CuMoNiTi3 in No. 139, (110) in-plane biaxial strain of +2%
functional: DFT-r2SCAN
N(E) within ~0.4 eV of EF: 1.070 states/eV per atom
strain energy Es: 6.144 meV/atom
avg. in-plane stress (+ = tension): 3.558 GPa

ordered Sn0.25Si1.25Ge0.5C in No. 156
functional: DFT-r2SCAN
E_form: 0.3 eV/atom